Crystal  Symmetry  Case  Functional  Remark  Result
bare Mo(110) surface  -  band of the symmetric Co-C stretch of CH bonded to two C and Co (one mode per cell) at the reacting site after the step CoCp(CO)2 → Co(C5H5)(CO)* + CO*, 1.1 nm² surface cell  PBEsol  such values missed their lab check in r2SCAN+rVV10; the product may have lower forms  harmonic wavenumber 409 cm^-1
amorphous InGaZnO4 with 6.9 OH per nm²  -  band of the O-H stretch of weakly hydrogen-bonded OH bonded to two Zn (one mode per cell) at the reacting site before the step O-H* + O-MoO2Cl* → (O)2MoO2* + HCl (earlier: MoO2Cl2 binds at O-H and loses Cl as HCl), 1.2 nm² cell  PBEsol  such values missed their lab check in r2SCAN+rVV10; one small patch, and a learned potential made the glass  harmonic wavenumber 3615 cm^-1
zinc-blende ZnS(110), with one H2S for each top Zn, a third of them split into SH and H  -  band of the S-H stretch of weakly hydrogen-bonded SH bonded to Zn (one mode per cell), 1.2 nm² cell  PBEsol  -  harmonic wavenumber 2429 cm^-1
pristine (0001) facet of alpha-Al₂O₃  -  band of the antisymmetric deformation of CH3 bonded to Si (the higher in wavenumber of 2 such; one mode per cell) at the reacting site after the step SiMe3Cl → SiMe3* + Cl*, 1.4 nm² surface cell  r2SCAN+rVV10  such values missed their lab check in r2SCAN+rVV10; other bonds also changed, which the equation doesn't show; the product may have lower forms  harmonic wavenumber 1501 cm^-1; harmonic wavenumber after deuteration (H → D) 1080 cm^-1
hydroxylated α-cristobalite SiO₂(101) (single silanols, 4.9 OH/nm²)  -  band of the Ta-O stretch of OH bonded to Hf and Ta (one mode per cell) at the reacting site after the step Ta-O-H* + HfCl4 → Ta-O-HfCl3* + HCl (earlier: TaCl5 binds at O-H and loses Cl as HCl, then H2O replaces the grafted group's Cl with OH, releasing HCl (four times)), 1.6 nm² surface cell  PBEsol  such values missed their lab check in r2SCAN+rVV10; the product may have lower forms  harmonic wavenumber 477 cm^-1
4H-SiC  P63mc  Sc on Si's site next to interstitial F, 4H polytype, charge -2, Cs symmetry, local vibrational mode: the 2nd highest of 4, mostly of atoms other than the defect's F  PBEsol at r2SCAN's lattice  -  harmonic wavenumber 1032 cm^-1
Ru(0001), with a quarter layer of O in hcp hollows (2×2)  -  gain peak (mostly the rock of CH3 bonded to C) in the infrared difference spectrum (after less before, reacting groups only, field normal to the surface, 20 cm-1 line width) of the step ZnEt2 → ZnEt* + Et*, 1.0 nm² cell  r2SCAN+rVV10  such values missed their lab check in r2SCAN+rVV10; the product may have lower forms  harmonic wavenumber 1159 cm^-1
2H-tungsten diselenide  -  vacancy on the Se sublattice paired with a Cl atom occupying a Se lattice site (V_Se–Cl_Se), 2H polytype, at the measured lattice, charge 0, C1 symmetry, local vibrational mode: the only one  HSE06  may lie within the host's longitudinal optical band  harmonic wavenumber 327 cm^-1